[r²SCAN] ScGe2SbSe4S (No. 8) (remark: doubtful: the cell and its end members may not have kept one structure): energy of mixing from ScGe2SbSe5 and ScGe2SbS5 in the Cm structure = -1.377 meV/atom